Relaxed structures from a DFT study of CH3CH2OH adsorbed on Ir(111) precovered with 1.9 (Cp) per nm²

They can include metastable forms and reference structures, such as a clean host or a free molecule. Learned potentials proposed many of the starting structures, and made any amorphous part.

A slab (C17H21Ir150O), relaxed in rev-vdW-DF2 with the first 100 atoms held:
189
Lattice="13.643 0 0 -6.8215 11.8152 0 0 0 27.5" pbc="T T F"
Ir 1.364 0.788 6
Ir 4.093 0.788 6
Ir 6.821 0.788 6
Ir 9.55 0.788 6
Ir 12.279 0.788 6
Ir 0 3.151 6
Ir 2.729 3.151 6
Ir 5.457 3.151 6
Ir 8.186 3.151 6
Ir 10.914 3.151 6
Ir -1.364 5.514 6
Ir 1.364 5.514 6
Ir 4.093 5.514 6
Ir 6.822 5.514 6
Ir 9.55 5.514 6
Ir -2.729 7.877 6
Ir 0 7.877 6
Ir 2.729 7.877 6
Ir 5.457 7.877 6
Ir 8.186 7.877 6
Ir -4.093 10.24 6
Ir -1.364 10.24 6
Ir 1.364 10.24 6
Ir 4.093 10.24 6
Ir 6.822 10.24 6
Ir 0 0 8.228
Ir 2.729 0 8.228
Ir 5.457 0 8.228
Ir 8.186 0 8.228
Ir 10.914 0 8.228
Ir -1.364 2.363 8.228
Ir 1.364 2.363 8.228
Ir 4.093 2.363 8.228
Ir 6.822 2.363 8.228
Ir 9.55 2.363 8.228
Ir -2.729 4.726 8.228
Ir 0 4.726 8.228
Ir 2.729 4.726 8.228
Ir 5.457 4.726 8.228
Ir 8.186 4.726 8.228
Ir -4.093 7.089 8.228
Ir -1.364 7.089 8.228
Ir 1.364 7.089 8.228
Ir 4.093 7.089 8.228
Ir 6.821 7.089 8.228
Ir -5.457 9.452 8.228
Ir -2.729 9.452 8.228
Ir 0 9.452 8.228
Ir 2.729 9.452 8.228
Ir 5.457 9.452 8.228
Ir 0 1.575 10.456
Ir 2.729 1.575 10.456
Ir 5.457 1.575 10.456
Ir 8.186 1.575 10.456
Ir 10.914 1.575 10.456
Ir -1.364 3.938 10.456
Ir 1.364 3.938 10.456
Ir 4.093 3.938 10.456
Ir 6.822 3.938 10.456
Ir 9.55 3.938 10.456
Ir -2.729 6.301 10.456
Ir 0 6.301 10.456
Ir 2.729 6.301 10.456
Ir 5.457 6.301 10.456
Ir 8.186 6.301 10.456
Ir -4.093 8.665 10.456
Ir -1.364 8.665 10.456
Ir 1.364 8.665 10.456
Ir 4.093 8.665 10.456
Ir 6.821 8.665 10.456
Ir -5.457 11.027 10.456
Ir -2.729 11.027 10.456
Ir 0 11.027 10.456
Ir 2.729 11.027 10.456
Ir 5.457 11.027 10.456
Ir 1.364 0.788 12.684
Ir 4.093 0.788 12.684
Ir 6.821 0.788 12.684
Ir 9.55 0.788 12.684
Ir 12.279 0.788 12.684
Ir 0 3.151 12.684
Ir 2.729 3.151 12.684
Ir 5.457 3.151 12.684
Ir 8.186 3.151 12.684
Ir 10.914 3.151 12.684
Ir -1.364 5.514 12.684
Ir 1.364 5.514 12.684
Ir 4.093 5.514 12.684
Ir 6.822 5.514 12.684
Ir 9.55 5.514 12.684
Ir -2.729 7.877 12.684
Ir 0 7.877 12.684
Ir 2.729 7.877 12.684
Ir 5.457 7.877 12.684
Ir 8.186 7.877 12.684
Ir -4.093 10.24 12.684
Ir -1.364 10.24 12.684
Ir 1.364 10.24 12.684
Ir 4.093 10.24 12.684
Ir 6.822 10.24 12.684
Ir 2.723 0 14.895
Ir 5.458 0.017 14.907
Ir 8.186 0.014 14.909
Ir 13.638 0.001 14.911
Ir 9.54 2.345 14.912
Ir -1.349 2.352 14.905
Ir 1.349 2.363 14.919
Ir 4.102 2.351 14.918
Ir 6.822 2.358 14.912
Ir -2.725 4.725 14.902
Ir 0.006 4.735 14.904
Ir 2.729 4.739 14.909
Ir 5.459 4.718 14.898
Ir 8.181 4.716 14.897
Ir -4.09 7.085 14.903
Ir -1.354 7.073 14.921
Ir 1.365 7.084 14.909
Ir 4.079 7.075 14.916
Ir 6.817 7.09 14.887
Ir 2.729 9.447 14.9
Ir -5.463 9.462 14.896
Ir -2.726 9.455 14.89
Ir 0.008 9.451 14.902
Ir 5.45 9.468 14.918
Ir 4.104 11.808 14.909
Ir 10.9 1.587 17.048
Ir 4.086 3.948 17.05
Ir -0.005 10.999 17.047
Ir 2.74 1.582 17.054
Ir -1.379 3.943 17.063
Ir 1.363 3.925 17.051
Ir 9.576 3.949 17.055
Ir 6.827 3.968 17.147
Ir -2.748 6.309 17.103
Ir 5.475 6.299 17.07
Ir 8.175 6.312 17.076
Ir 6.829 8.625 17.053
Ir -4.093 8.668 17.069
Ir -1.397 8.69 17.051
Ir 1.363 8.695 17.142
Ir 4.108 8.668 17.062
Ir -5.432 11.008 17.145
Ir -2.742 11.008 17.069
Ir 2.728 11.014 17.063
Ir 0.005 1.599 17.278
Ir 5.425 1.569 17.272
Ir 8.213 1.569 17.276
Ir -0.024 6.298 17.258
Ir 2.754 6.298 17.28
Ir 5.441 11.004 17.277
C 6.823 3.377 19.195
C 1.363 8.114 19.19
C -5.934 11.3 19.193
C 0.69 0.966 19.274
C 6.069 1.099 19.309
C 7.559 1.094 19.311
C -0.716 1.267 19.317
C 5.635 2.47 19.271
C 8.005 2.461 19.275
H 10.698 5.035 19.309
C 0.603 5.844 19.312
C 2.092 5.833 19.319
C 0.172 7.213 19.263
C 2.543 7.198 19.277
C 6.33 10.726 19.274
C 5.363 11.79 19.318
O -2.814 5.961 19.623
H 8.761 6.281 19.648
H -0.791 7.55 19.648
H 5.493 0.282 19.746
H 1.464 1.622 19.675
H 4.681 2.814 19.675
H 8.96 2.795 19.683
H 3.501 7.532 19.68
H 6.152 9.725 19.671
H 8.126 0.273 19.752
H -1.138 2.169 19.762
H 6.823 4.266 19.837
H 0.016 5.038 19.754
H 2.658 5.012 19.762
H -3.7 8.466 19.822
H 1.364 9.004 19.831
H -5.159 10.854 19.829
H 4.371 11.7 19.762
C 9.638 6.393 20.322
C -3.828 7.838 20.722
H 9.491 5.742 21.203
H -4.719 8.191 21.264
H -2.948 7.968 21.37

A slab (C17H21Ir150O), relaxed in rev-vdW-DF2 with the first 100 atoms held:
189
Lattice="13.643 0 0 -6.8215 11.8152 0 0 0 27.5" pbc="T T F"
Ir 1.364 0.788 6
Ir 4.093 0.788 6
Ir 6.821 0.788 6
Ir 9.55 0.788 6
Ir 12.279 0.788 6
Ir 0 3.151 6
Ir 2.729 3.151 6
Ir 5.457 3.151 6
Ir 8.186 3.151 6
Ir 10.914 3.151 6
Ir -1.364 5.514 6
Ir 1.364 5.514 6
Ir 4.093 5.514 6
Ir 6.822 5.514 6
Ir 9.55 5.514 6
Ir -2.729 7.877 6
Ir 0 7.877 6
Ir 2.729 7.877 6
Ir 5.457 7.877 6
Ir 8.186 7.877 6
Ir -4.093 10.24 6
Ir -1.364 10.24 6
Ir 1.364 10.24 6
Ir 4.093 10.24 6
Ir 6.822 10.24 6
Ir 0 0 8.228
Ir 2.729 0 8.228
Ir 5.457 0 8.228
Ir 8.186 0 8.228
Ir 10.914 0 8.228
Ir -1.364 2.363 8.228
Ir 1.364 2.363 8.228
Ir 4.093 2.363 8.228
Ir 6.822 2.363 8.228
Ir 9.55 2.363 8.228
Ir -2.729 4.726 8.228
Ir 0 4.726 8.228
Ir 2.729 4.726 8.228
Ir 5.457 4.726 8.228
Ir 8.186 4.726 8.228
Ir -4.093 7.089 8.228
Ir -1.364 7.089 8.228
Ir 1.364 7.089 8.228
Ir 4.093 7.089 8.228
Ir 6.821 7.089 8.228
Ir -5.457 9.452 8.228
Ir -2.729 9.452 8.228
Ir 0 9.452 8.228
Ir 2.729 9.452 8.228
Ir 5.457 9.452 8.228
Ir 0 1.575 10.456
Ir 2.729 1.575 10.456
Ir 5.457 1.575 10.456
Ir 8.186 1.575 10.456
Ir 10.914 1.575 10.456
Ir -1.364 3.938 10.456
Ir 1.364 3.938 10.456
Ir 4.093 3.938 10.456
Ir 6.822 3.938 10.456
Ir 9.55 3.938 10.456
Ir -2.729 6.301 10.456
Ir 0 6.301 10.456
Ir 2.729 6.301 10.456
Ir 5.457 6.301 10.456
Ir 8.186 6.301 10.456
Ir -4.093 8.665 10.456
Ir -1.364 8.665 10.456
Ir 1.364 8.665 10.456
Ir 4.093 8.665 10.456
Ir 6.821 8.665 10.456
Ir -5.457 11.027 10.456
Ir -2.729 11.027 10.456
Ir 0 11.027 10.456
Ir 2.729 11.027 10.456
Ir 5.457 11.027 10.456
Ir 1.364 0.788 12.684
Ir 4.093 0.788 12.684
Ir 6.821 0.788 12.684
Ir 9.55 0.788 12.684
Ir 12.279 0.788 12.684
Ir 0 3.151 12.684
Ir 2.729 3.151 12.684
Ir 5.457 3.151 12.684
Ir 8.186 3.151 12.684
Ir 10.914 3.151 12.684
Ir -1.364 5.514 12.684
Ir 1.364 5.514 12.684
Ir 4.093 5.514 12.684
Ir 6.822 5.514 12.684
Ir 9.55 5.514 12.684
Ir -2.729 7.877 12.684
Ir 0 7.877 12.684
Ir 2.729 7.877 12.684
Ir 5.457 7.877 12.684
Ir 8.186 7.877 12.684
Ir -4.093 10.24 12.684
Ir -1.364 10.24 12.684
Ir 1.364 10.24 12.684
Ir 4.093 10.24 12.684
Ir 6.822 10.24 12.684
Ir 1.373 2.358 14.884
Ir 4.095 2.376 14.913
Ir 6.824 2.367 14.916
Ir 9.541 2.353 14.894
Ir 12.274 2.356 14.889
Ir 0.001 4.726 14.887
Ir 2.751 4.716 14.905
Ir 5.456 4.727 14.914
Ir 8.172 4.723 14.901
Ir 10.908 4.73 14.903
Ir -4.091 7.102 14.929
Ir -1.369 7.091 14.896
Ir 1.372 7.096 14.893
Ir 4.114 7.08 14.91
Ir 6.812 7.092 14.928
Ir -2.742 9.446 14.906
Ir 5.464 9.446 14.899
Ir -5.455 9.451 14.91
Ir 0.002 9.475 14.902
Ir 2.731 9.467 14.911
Ir -6.803 11.808 14.916
Ir -4.101 11.806 14.904
Ir -1.356 11.806 14.919
Ir 1.364 11.812 14.913
Ir 4.081 11.8 14.917
Ir 5.422 1.557 17.039
Ir 2.691 6.318 17.042
Ir 8.211 6.276 17.041
Ir 1.358 8.622 17.049
Ir -2.719 11.034 17.048
Ir -0.001 1.604 17.071
Ir 2.701 1.592 17.07
Ir 8.2 1.592 17.138
Ir 10.946 1.602 17.055
Ir -1.355 3.933 17.078
Ir 1.337 3.933 17.067
Ir 6.838 3.932 17.147
Ir 9.556 3.931 17.068
Ir -2.724 6.284 17.108
Ir 0.013 6.293 17.076
Ir -1.356 8.643 17.061
Ir 4.099 8.671 17.062
Ir 6.801 8.678 17.142
Ir 5.444 11.04 17.053
Ir 4.058 3.913 17.275
Ir 5.448 6.318 17.276
Ir -4.073 8.654 17.268
Ir -0.028 11.018 17.272
Ir 2.76 11.022 17.276
Ir -5.469 11.068 17.279
C 8.191 1.015 19.189
C 6.307 4.201 19.193
C 7.313 8.967 19.193
C 7.004 0.105 19.269
C 9.376 0.106 19.274
C 4.924 3.634 19.272
C 3.962 4.703 19.311
C 6.116 5.682 19.271
C 4.711 5.991 19.311
H -1.482 6.694 19.313
C 8.692 8.389 19.267
C -3.983 9.451 19.31
C 7.515 10.448 19.278
C 0.624 10.551 19.309
C 2.114 10.553 19.314
C -4.722 10.743 19.316
O -2.384 6.392 19.58
H 6.051 0.441 19.68
H 10.331 0.451 19.674
H 4.732 2.64 19.68
H -1.713 4.412 19.687
H 9.441 4.447 19.735
H 2.965 4.62 19.745
H 6.89 6.325 19.689
H 8.898 7.396 19.669
H 6.746 11.108 19.682
H 8.196 1.901 19.837
H 7.07 3.763 19.849
H 4.29 6.895 19.755
H 6.541 8.537 19.845
H -2.991 9.348 19.752
H 0.055 9.733 19.753
H 2.685 9.734 19.753
H -4.297 11.649 19.751
C -2.253 5.15 20.316
C 10.008 4.649 20.662
H 10.08 3.713 21.235
H -1.652 5.347 21.22
H 9.455 5.387 21.264

A slab (C17H21Ir150O), relaxed in rev-vdW-DF2 with the first 100 atoms held:
189
Lattice="13.643 0 0 -6.8215 11.8152 0 0 0 27.5" pbc="T T F"
Ir 1.364 0.788 6
Ir 4.093 0.788 6
Ir 6.821 0.788 6
Ir 9.55 0.788 6
Ir 12.279 0.788 6
Ir 0 3.151 6
Ir 2.729 3.151 6
Ir 5.457 3.151 6
Ir 8.186 3.151 6
Ir 10.914 3.151 6
Ir -1.364 5.514 6
Ir 1.364 5.514 6
Ir 4.093 5.514 6
Ir 6.822 5.514 6
Ir 9.55 5.514 6
Ir -2.729 7.877 6
Ir 0 7.877 6
Ir 2.729 7.877 6
Ir 5.457 7.877 6
Ir 8.186 7.877 6
Ir -4.093 10.24 6
Ir -1.364 10.24 6
Ir 1.364 10.24 6
Ir 4.093 10.24 6
Ir 6.822 10.24 6
Ir 0 0 8.228
Ir 2.729 0 8.228
Ir 5.457 0 8.228
Ir 8.186 0 8.228
Ir 10.914 0 8.228
Ir -1.364 2.363 8.228
Ir 1.364 2.363 8.228
Ir 4.093 2.363 8.228
Ir 6.822 2.363 8.228
Ir 9.55 2.363 8.228
Ir -2.729 4.726 8.228
Ir 0 4.726 8.228
Ir 2.729 4.726 8.228
Ir 5.457 4.726 8.228
Ir 8.186 4.726 8.228
Ir -4.093 7.089 8.228
Ir -1.364 7.089 8.228
Ir 1.364 7.089 8.228
Ir 4.093 7.089 8.228
Ir 6.821 7.089 8.228
Ir -5.457 9.452 8.228
Ir -2.729 9.452 8.228
Ir 0 9.452 8.228
Ir 2.729 9.452 8.228
Ir 5.457 9.452 8.228
Ir 0 1.575 10.456
Ir 2.729 1.575 10.456
Ir 5.457 1.575 10.456
Ir 8.186 1.575 10.456
Ir 10.914 1.575 10.456
Ir -1.364 3.938 10.456
Ir 1.364 3.938 10.456
Ir 4.093 3.938 10.456
Ir 6.822 3.938 10.456
Ir 9.55 3.938 10.456
Ir -2.729 6.301 10.456
Ir 0 6.301 10.456
Ir 2.729 6.301 10.456
Ir 5.457 6.301 10.456
Ir 8.186 6.301 10.456
Ir -4.093 8.665 10.456
Ir -1.364 8.665 10.456
Ir 1.364 8.665 10.456
Ir 4.093 8.665 10.456
Ir 6.821 8.665 10.456
Ir -5.457 11.027 10.456
Ir -2.729 11.027 10.456
Ir 0 11.027 10.456
Ir 2.729 11.027 10.456
Ir 5.457 11.027 10.456
Ir 1.364 0.788 12.684
Ir 4.093 0.788 12.684
Ir 6.821 0.788 12.684
Ir 9.55 0.788 12.684
Ir 12.279 0.788 12.684
Ir 0 3.151 12.684
Ir 2.729 3.151 12.684
Ir 5.457 3.151 12.684
Ir 8.186 3.151 12.684
Ir 10.914 3.151 12.684
Ir -1.364 5.514 12.684
Ir 1.364 5.514 12.684
Ir 4.093 5.514 12.684
Ir 6.822 5.514 12.684
Ir 9.55 5.514 12.684
Ir -2.729 7.877 12.684
Ir 0 7.877 12.684
Ir 2.729 7.877 12.684
Ir 5.457 7.877 12.684
Ir 8.186 7.877 12.684
Ir -4.093 10.24 12.684
Ir -1.364 10.24 12.684
Ir 1.364 10.24 12.684
Ir 4.093 10.24 12.684
Ir 6.822 10.24 12.684
Ir 5.459 0.017 14.909
Ir 8.184 0.013 14.909
Ir 9.54 2.345 14.908
Ir -1.357 2.353 14.897
Ir 1.36 2.361 14.904
Ir 4.102 2.351 14.916
Ir 6.823 2.357 14.915
Ir -2.725 4.723 14.901
Ir 0.005 4.737 14.903
Ir 2.729 4.739 14.909
Ir 5.458 4.717 14.897
Ir 8.182 4.713 14.898
Ir -4.089 7.084 14.907
Ir -1.354 7.072 14.92
Ir 1.366 7.084 14.908
Ir 4.08 7.075 14.916
Ir 6.818 7.09 14.889
Ir 0.008 9.45 14.9
Ir 2.729 9.447 14.9
Ir -5.461 9.47 14.902
Ir -2.727 9.454 14.89
Ir 5.455 9.467 14.911
Ir -4.103 11.805 14.907
Ir 4.101 11.803 14.915
Ir 6.82 11.809 14.911
Ir 1.363 3.913 17.049
Ir 4.084 3.945 17.05
Ir 6.828 8.623 17.046
Ir -0.006 10.997 17.049
Ir 2.739 1.584 17.053
Ir 10.902 1.587 17.053
Ir -1.374 3.928 17.065
Ir 9.576 3.946 17.055
Ir 6.827 3.969 17.147
Ir -2.747 6.307 17.104
Ir 5.477 6.299 17.07
Ir 8.177 6.31 17.077
Ir -4.084 8.662 17.068
Ir -1.394 8.686 17.053
Ir 1.366 8.693 17.142
Ir 4.106 8.669 17.057
Ir -2.734 11.002 17.07
Ir 2.729 11.014 17.067
Ir -0.002 1.605 17.152
Ir 5.429 1.568 17.274
Ir 8.211 1.569 17.28
Ir -0.021 6.294 17.254
Ir 2.755 6.295 17.278
Ir -5.433 11.02 17.278
Ir 5.431 11.021 17.274
C -0.004 1.015 19.197
C 6.822 3.38 19.196
C 1.368 8.108 19.189
C 1.181 0.105 19.277
C 12.453 0.105 19.274
C 6.069 1.101 19.312
C 7.56 1.097 19.314
C 5.634 2.473 19.272
C 8.003 2.465 19.278
H 10.746 4.97 19.285
C 0.605 5.839 19.307
C 2.094 5.826 19.316
C 0.176 7.209 19.26
C 2.547 7.191 19.276
C -6.082 10.552 19.316
C 6.072 10.552 19.315
O -2.758 5.895 19.603
H -0.786 7.547 19.643
H 2.136 0.444 19.681
H 11.498 0.447 19.674
H 4.679 2.816 19.674
H 8.959 2.8 19.684
H 0.016 5.033 19.747
H 8.829 6.273 19.684
H 3.505 7.522 19.681
H 5.495 0.284 19.75
H 8.128 0.277 19.755
H -0.004 1.903 19.841
H 6.821 4.27 19.837
H 2.658 5.004 19.757
H 1.37 8.999 19.831
H -5.512 9.733 19.753
H 5.501 9.734 19.755
H -3.52 8.399 19.943
C 9.721 6.323 20.345
C -3.681 7.74 20.813
H 9.569 5.634 21.194
H -4.551 8.105 21.379
H -2.795 7.797 21.463

A slab (C17H21Ir150O), relaxed in rev-vdW-DF2 with the first 100 atoms held:
189
Lattice="13.643 0 0 -6.8215 11.8152 0 0 0 27.5" pbc="T T F"
Ir 1.364 0.788 6
Ir 4.093 0.788 6
Ir 6.821 0.788 6
Ir 9.55 0.788 6
Ir 12.279 0.788 6
Ir 0 3.151 6
Ir 2.729 3.151 6
Ir 5.457 3.151 6
Ir 8.186 3.151 6
Ir 10.914 3.151 6
Ir -1.364 5.514 6
Ir 1.364 5.514 6
Ir 4.093 5.514 6
Ir 6.822 5.514 6
Ir 9.55 5.514 6
Ir -2.729 7.877 6
Ir 0 7.877 6
Ir 2.729 7.877 6
Ir 5.457 7.877 6
Ir 8.186 7.877 6
Ir -4.093 10.24 6
Ir -1.364 10.24 6
Ir 1.364 10.24 6
Ir 4.093 10.24 6
Ir 6.822 10.24 6
Ir 0 0 8.228
Ir 2.729 0 8.228
Ir 5.457 0 8.228
Ir 8.186 0 8.228
Ir 10.914 0 8.228
Ir -1.364 2.363 8.228
Ir 1.364 2.363 8.228
Ir 4.093 2.363 8.228
Ir 6.822 2.363 8.228
Ir 9.55 2.363 8.228
Ir -2.729 4.726 8.228
Ir 0 4.726 8.228
Ir 2.729 4.726 8.228
Ir 5.457 4.726 8.228
Ir 8.186 4.726 8.228
Ir -4.093 7.089 8.228
Ir -1.364 7.089 8.228
Ir 1.364 7.089 8.228
Ir 4.093 7.089 8.228
Ir 6.821 7.089 8.228
Ir -5.457 9.452 8.228
Ir -2.729 9.452 8.228
Ir 0 9.452 8.228
Ir 2.729 9.452 8.228
Ir 5.457 9.452 8.228
Ir 0 1.575 10.456
Ir 2.729 1.575 10.456
Ir 5.457 1.575 10.456
Ir 8.186 1.575 10.456
Ir 10.914 1.575 10.456
Ir -1.364 3.938 10.456
Ir 1.364 3.938 10.456
Ir 4.093 3.938 10.456
Ir 6.822 3.938 10.456
Ir 9.55 3.938 10.456
Ir -2.729 6.301 10.456
Ir 0 6.301 10.456
Ir 2.729 6.301 10.456
Ir 5.457 6.301 10.456
Ir 8.186 6.301 10.456
Ir -4.093 8.665 10.456
Ir -1.364 8.665 10.456
Ir 1.364 8.665 10.456
Ir 4.093 8.665 10.456
Ir 6.821 8.665 10.456
Ir -5.457 11.027 10.456
Ir -2.729 11.027 10.456
Ir 0 11.027 10.456
Ir 2.729 11.027 10.456
Ir 5.457 11.027 10.456
Ir 1.364 0.788 12.684
Ir 4.093 0.788 12.684
Ir 6.821 0.788 12.684
Ir 9.55 0.788 12.684
Ir 12.279 0.788 12.684
Ir 0 3.151 12.684
Ir 2.729 3.151 12.684
Ir 5.457 3.151 12.684
Ir 8.186 3.151 12.684
Ir 10.914 3.151 12.684
Ir -1.364 5.514 12.684
Ir 1.364 5.514 12.684
Ir 4.093 5.514 12.684
Ir 6.822 5.514 12.684
Ir 9.55 5.514 12.684
Ir -2.729 7.877 12.684
Ir 0 7.877 12.684
Ir 2.729 7.877 12.684
Ir 5.457 7.877 12.684
Ir 8.186 7.877 12.684
Ir -4.093 10.24 12.684
Ir -1.364 10.24 12.684
Ir 1.364 10.24 12.684
Ir 4.093 10.24 12.684
Ir 6.822 10.24 12.684
Ir 8.201 0 14.918
Ir 1.371 2.35 14.889
Ir 4.095 2.355 14.897
Ir 6.814 2.376 14.916
Ir 9.546 2.367 14.898
Ir 12.278 2.358 14.886
Ir 0.002 4.729 14.905
Ir 2.731 4.725 14.892
Ir 5.472 4.714 14.909
Ir 8.181 4.728 14.911
Ir 10.906 4.722 14.898
Ir -1.355 7.087 14.912
Ir 1.368 7.097 14.908
Ir 4.101 7.105 14.913
Ir 6.833 7.082 14.906
Ir 9.532 7.089 14.915
Ir 5.445 9.446 14.908
Ir -5.456 9.463 14.906
Ir -2.729 9.468 14.905
Ir 0.007 9.455 14.896
Ir 2.734 9.454 14.908
Ir -6.812 11.799 14.923
Ir -4.093 11.81 14.912
Ir -1.375 11.802 14.917
Ir 4.078 11.807 14.908
Ir -2.707 6.319 17.047
Ir 2.738 6.255 17.049
Ir 5.436 6.308 17.046
Ir -0.031 1.603 17.051
Ir 2.722 1.608 17.141
Ir 5.467 1.582 17.058
Ir 8.188 1.565 17.055
Ir 10.922 1.599 17.069
Ir -1.364 3.925 17.074
Ir 1.37 3.937 17.078
Ir 4.07 3.935 17.07
Ir 9.578 3.928 17.149
Ir -0.018 6.303 17.118
Ir -4.091 8.649 17.053
Ir -1.357 8.661 17.064
Ir 1.343 8.659 17.131
Ir 6.819 8.666 17.058
Ir -0.015 11.033 17.055
Ir 5.469 11.041 17.051
Ir 6.799 3.918 17.276
Ir 8.193 6.327 17.276
Ir 4.105 8.641 17.273
Ir -5.487 11.027 17.273
Ir -2.704 11.025 17.283
Ir 2.721 11.059 17.275
C 2.719 1.029 19.192
C 9.062 4.223 19.195
C 1.829 8.945 19.185
C 1.535 0.118 19.271
C 3.906 0.123 19.277
C 7.684 3.645 19.273
C 6.712 4.705 19.312
H 0.79 5.218 19.288
C 8.859 5.705 19.274
C 7.451 5.999 19.312
C 3.201 8.361 19.269
C 4.176 9.417 19.315
C 2.035 10.423 19.272
C -4.843 10.566 19.317
C -3.353 10.569 19.321
C 3.443 10.715 19.315
O 0.304 6.047 19.523
H 0.579 0.462 19.668
H 4.86 0.468 19.679
H 7.508 2.645 19.674
H 9.625 6.366 19.679
H 3.367 7.358 19.666
H 1.266 11.085 19.674
H 2.715 1.924 19.826
H 9.833 3.779 19.838
H 5.718 4.613 19.75
H -1.531 5.084 19.789
H 7.024 6.9 19.756
H 1.048 8.49 19.803
H 5.166 9.323 19.765
H -5.412 9.748 19.761
H -2.779 9.756 19.768
H 3.872 11.616 19.756
H -1.811 7.576 19.916
C -0.828 5.716 20.365
C -1.477 7.011 20.802
H -0.458 5.138 21.229
H -2.349 6.803 21.441
H -0.771 7.633 21.372
